Computed values

TASK run on Li1 O6 Pb2 Ti1 (space group R3) finished: electronic density of states near the Fermi level (within about 0.2 eV) = 0.283 states/eV per atom